Calculated properties

Q: What does r2SCAN+rVV10 give for hydroxylated rutile SnO2(110), with 4.7 terminal OH and 4.7 bridging OH per nm², after replacing 4.7 OH per nm² by F (in-plane supercell area: 1.29 nm2) (remark: from a provisional projection; sensitive to the slab's thickness)?
A: The mean ICOHP of the intact Sn–O back bonds before modification, for surface Sn bonded to 1 F of the added atoms is -4.54 eV and the mean ICOHP per intact Sn–O back bond in the modified surface, surface Sn carrying 1 added F is -4.55 eV.

Task: estimate the ωB97M-V//ωB97X-D3(BJ) result for the gas-phase dissociation InPhCl2 → InPhCl + Cl (remark: not checked against measurements).
Answer: ΔE<sub>diss</sub>(0 K) 3.99 eV

Q: What does scalar-relativistic PBE0 give for a pair of neutral B and Te atoms in vacuum (collision: head-on, energy: CM frame, electronic state: lowest found) (remark: not checked against measurements)?
A: The closest-approach distance at 1000 eV is 0.4065 angstrom and the closest-approach distance at 3000 eV is 0.2561 angstrom.

Q: What does r2SCAN-D4//ωB97X-D3(BJ) give for gaseous MoEtCl4⁻ (triplet, anion of: tetrachloro(ethyl)molybdenum) (remark: the singlet is spin-contaminated, so the true gap is probably about twice this)?
A: The electronic energy of the singlet state with respect to the triplet state is 0.39 eV.

Q: What does rev-vdW-DF2//r2SCAN+rVV10 give for the reaction Mo(C6H6)2 → Mo(C6H6)* + C6H6 on AlN(0001) with θ(NH<sub>2</sub>) = 0.75 and θ(NH<sub>3</sub>) = 0.25 per top-layer Al atom (1.00 nm² periodic slab model) (remark: r2SCAN+rVV10 missed its lab check on barriers; a lower path may exist; a structure isn't fully relaxed; from a constrained structure, not a true saddle; the polar slab has an unscreened field)?
A: The transition-state energy relative to the separated reactants is 1.54 eV.

Task: estimate the ωB97M-V//PBE0-D3(BJ) result for the gas-phase reaction V(CF3)Cl3 → VCl3 + CF3 (remark: unsure, as CCSD(T) disagrees).
Answer: bond dissociation energy at 298 K (as an enthalpy) 143.5 kJ mol⁻¹, Gibbs free energy of reaction at 298 K and 1 bar 92 kJ mol⁻¹, Gibbs free energy of reaction at 500 K and 1 bar 55 kJ mol⁻¹ and Gibbs free energy of reaction at 700 K and 1 bar 19 kJ mol⁻¹

Task: estimate the PBEsol ΔSCF on r2SCAN geometries result for the N-Cl pair (NO–ClO) in beta-gallium(III) oxide (charge 0, on the O site with 3 Ga at 1.84 to 1.94 Å and the O site with 4 Ga at 1.87 to 2.07 Å, atom: Cl with 3 Ga at 2.23 to 2.44 Å and 2 O at 2.82 Å, part of the defect) (remark: such values missed their lab check, which had only other elements).
Answer: Cl 2p BE shift referenced to the chlorine-on-oxygen defect with charge +1 -0.59 eV

Task: estimate the harmonic transition-state theory on r2SCAN+rVV10//rev-vdW-DF2 result for the Al(CH<sub>3</sub>)<sub>3</sub>* + TiCl<sub>4</sub>* → Al(CH<sub>3</sub>)<sub>3</sub>Cl* + TiCl<sub>3</sub>* step on the (110) surface of Al<sub>3</sub>Ti with Al termination (remark: the same calculation in rev-vdW-DF2 missed its lab check on barriers; may include the slab's own magnetism; further bonds break past the saddle).
Answer: log10 of the site-normalized backward rate constant in s⁻¹ at unit coverages, 300 °C 5.3

Q: What does transition-state theory on optB88-vdW//r2SCAN+rVV10 (no better than guessing on published processes) give for the initial uptake of Hf(NO3)4 after the inhibitor (dimethylamino)trimethylsilane (100 Pa; a layer with a one-molecule gap in each cell wherever it stays) on bare W(110) versus amorphous Si3N4 with 4.3 NH2 and 4.3 NH per nm² (precursor at 10 Pa) (remark: r2SCAN+rVV10 missed its lab check on sticking probabilities; first steps on ideal surfaces, not a film's selectivity; one patch of a glass that a learned potential made; the slab has a lower form; this approach missed its lab check on selectivity; uptake on Si3N4 may be too high; uptake on W(110) may be too high)?
A: The decadic logarithm of the uptake rate ratio r(W(110))/r(Si<sub>3</sub>N<sub>4</sub>) at 150 °C is 0.0, the decadic logarithm of the uptake rate ratio r(W(110))/r(Si<sub>3</sub>N<sub>4</sub>) at 250 °C is 0.5 and the decadic logarithm of the uptake rate ratio r(W(110))/r(Si<sub>3</sub>N<sub>4</sub>) at 350 °C is 1.4.

Q: What does rev-vdW-DF2 give for the reaction W((CH3)3CN)* + O* → W(CH3C(CH2)(CH3)N)* + OH* on W(110) (remark: this method missed its lab check; a bond is so stretched that an adsorbate may be little more than its pieces; a ligand is bound by another atom than usual; the barrier may be far too high, as the path may not begin at the reactant's lowest pose)?
A: The ΔE‡ from the separately adsorbed reactants is 2.10 eV.

Q: What does B2GP-PLYP-D3(BJ)//ωB97X-D3(BJ) give for the gas-phase ion-pair formation e⁻ + CH2NHMe → CH3NHCH⁺ + H⁻ + e⁻ (parent molecule: methylaminomethyl radical) (remark: not checked against measurements)?
A: The thermochemical threshold at 0 K is 10.22 eV.

Task: estimate the HSE06 on r2SCAN+rVV10 geometries result for polar orthorhombic (Pca21) ZrO2 with Ga on 6.25% of the cation sites and Nb on 6.25% of the cation sites (stress-free, one quasi-random Zr28Ga2Nb2O64 cell, uniform polarization reversal with oxygen crossing the cation planes, through Pbcm) (remark: not checked against measurements).
Answer: energy barrier for polarization reversal 154.3 meV per formula unit